DFT results

When the gas-phase ion-pair formation e⁻ + CoCl2(tmeda) → CoCl2⁻ + tmeda⁺ + e⁻ (tmeda: tetramethylethylenediamine) is calculated with r²SCAN-D4//ωB97X-D3(BJ) (remark: not checked against measurements), the thermodynamic threshold energy at 0 K is 6.31 eV.
When the gas-phase ion-pair formation e⁻ + Ir(acac)(cod) → Ir(cod)⁺ + acac⁻ + e⁻ (acac: acetylacetonato, cod: 1,5-cyclooctadiene) is calculated with B2GP-PLYP-D3(BJ)//ωB97X-D3(BJ) (remark: not checked against measurements), the thermodynamic threshold energy at 0 K is 8.31 eV.